Computed values

amorphous La50Si50 oxynitride with 16% N
functional: a learned potential
volumetric mass density: 4.723 g/cc
number density: 68.46 atoms/nm³
coordination number averaged over all cations: 5.663

a-Zn0.69W0.2Ge0.06Ga0.05O1.48
functional: r²SCAN+rVV10
remark: a learned potential made the glass
volumetric mass density: 5.815 g/cc
tensile modulus: 66.9 GPa
average number of nearest neighbors per cation: 4.47
mean bond distance: 1.936 Å
energy of formation ΔEf: -1.82 eV per atom

a-La0.57Ti0.43O1.71
functional: r²SCAN+rVV10
remark: a learned potential made the glass
volumetric mass density: 5.450 g/cc
tensile modulus: 95.4 GPa
average number of nearest neighbors per cation: 6.50
mean bond distance: 2.302 Å
energy of formation ΔEf: -3.63 eV per atom

a-TiZrOx (Ti:Zr = 80:20)
functional: r²SCAN+rVV10
remark: a learned potential made the glass
volumetric mass density: 4.290 g/cc
tensile modulus: 127 GPa
average number of nearest neighbors per cation: 5.94
mean bond distance: 1.992 Å
energy of formation ΔEf: -3.37 eV per atom

amorphous Si58B32P10 oxide
functional: r²SCAN+rVV10
remark: a learned potential made the glass
volumetric mass density: 2.149 g/cc
tensile modulus: 50.7 GPa
average number of nearest neighbors per cation: 3.69
mean bond distance: 1.545 Å
energy of formation ΔEf: -2.76 eV per atom

Ti0.56Ni0.32Fe0.12 metallic glass
functional: DFT (r2SCAN)
remark: a learned potential made the glass
volumetric mass density: 6.182 g/cc
mean coordination: 12.4
mean bond distance: 2.722 Å
energy of formation ΔEf: -0.174 eV per atom

a-Si0.61B0.28Al0.11O1.81
functional: r²SCAN+rVV10
remark: a learned potential made the glass
volumetric mass density: 2.246 g/cc
tensile modulus: 62.5 GPa
average number of nearest neighbors per cation: 3.72
mean bond distance: 1.576 Å
energy of formation ΔEf: -2.85 eV per atom

a-Zn0.78Ga0.12Al0.1Ox
functional: r²SCAN+rVV10
remark: a learned potential made the glass
volumetric mass density: 5.187 g/cc
tensile modulus: 92.6 GPa
average number of nearest neighbors per cation: 4.17
mean bond distance: 1.948 Å
energy of formation ΔEf: -1.79 eV per atom

a-Hf0.48Sr0.22Al0.2Ba0.1O1.58
functional: r²SCAN+rVV10
remark: a learned potential made the glass
volumetric mass density: 6.600 g/cc
tensile modulus: 91.1 GPa
average number of nearest neighbors per cation: 5.89
mean bond distance: 2.249 Å
energy of formation ΔEf: -3.51 eV per atom

amorphous aluminum silicon yttrium oxynitride (Al0.47Si0.35Y0.18O1.218N0.305)
functional: a learned potential
volumetric mass density: 3.303 g/cc
number density: 80.59 atoms/nm³
coordination number averaged over all cations: 4.59

a-Se0.54As0.25Te0.21
functional: r²SCAN+rVV10
remark: a learned potential made the glass
volumetric mass density: 4.787 g/cc
tensile modulus: 17.0 GPa
mean coordination: 2.27
mean bond distance: 2.498 Å
energy of formation ΔEf: 0.0216 eV per atom

amorphous W58B27Mo15
functional: DFT (r2SCAN)
remark: a learned potential made the glass
volumetric mass density: 15.29 g/cc
mean coordination: 12.1
mean bond distance: 2.690 Å
energy of formation ΔEf: 0.106 eV per atom

a-S0.3Se0.26Ge0.23Sb0.21
functional: r²SCAN+rVV10
remark: a learned potential made the glass
volumetric mass density: 4.271 g/cc
tensile modulus: 22.1 GPa
mean coordination: 2.71
mean bond distance: 2.456 Å
energy of formation ΔEf: -0.186 eV per atom

a-BAlOx (B:Al = 65:35)
functional: r²SCAN+rVV10
remark: a learned potential made the glass
volumetric mass density: 2.225 g/cc
tensile modulus: 56.6 GPa
average number of nearest neighbors per cation: 3.53
mean bond distance: 1.560 Å
energy of formation ΔEf: -2.73 eV per atom

a-Zn0.71Si0.19Sn0.1O1.29
functional: r²SCAN+rVV10
remark: a learned potential made the glass
volumetric mass density: 4.988 g/cc
tensile modulus: 91.8 GPa
average number of nearest neighbors per cation: 4.34
mean bond distance: 1.934 Å
energy of formation ΔEf: -1.94 eV per atom

amorphous Ti50Bi40Ba10 oxide
functional: r²SCAN+rVV10
remark: a learned potential made the glass
volumetric mass density: 6.318 g/cc
tensile modulus: 72.8 GPa
average number of nearest neighbors per cation: 5.76
mean bond distance: 2.199 Å
energy of formation ΔEf: -2.61 eV per atom